Computed values

Q: What does r2SCAN give for the (0001) surface of alpha-quartz GeO2 (space group P3221) (9.5 Å film)?
A: The electron affinity is 5.21 eV.